Simulation summary

crystal & space group & method & result \\
\hline
SbBO₃ & No. 2 & r²SCAN+rVV10 & energy of formation -1.98 eV per atom \\
NbTbBa₂O₆ & No. 87 & r2SCAN meta-GGA & electron mass (in the ab plane) 1.0 m_e; electron mass (along c) 0.53 m_e \\
Ti₄Fe₆O₁₅ & No. 2 & r²SCAN+U & calculated least direct gap 0.84 eV \\
TiNiZnO₄ & No. 91 & HSE06 hybrid DFT & sizes of the largest moments within atomic spheres (Ni) 1.70 μB \\
Ni₂CsS₃ & No. 164 & r2SCAN meta-GGA & bulk over shear modulus 1.90; longitudinal sound speed 3.77 km/s; transverse sound speed 2.10 km/s; mean sound speed 2.33 km/s; Debye temperature 244 K; minimum lattice thermal conductivity 0.55 W/(m K) \\
Pd₂IrSc₈ & No. 12 & r2SCAN meta-GGA & reflectance (450 nm) 40 %; reflectance (550 nm) 48 %; reflectance (633 nm) 49 %; reflectance (650 nm) 50 % \\
C₁₀H₅IO₃ & No. 2 & r²SCAN+rVV10 & gap slope with pressure -170 meV/GPa; calculated gap slope with log volume 2.38 eV; calculated least direct gap slope with log volume 2.03 eV; hydrostatic bulk modulus 14.0 GPa \\
Ba₆GeO₂ & No. 12 & r²SCAN+rVV10 & calculated band gap 0.00 eV \\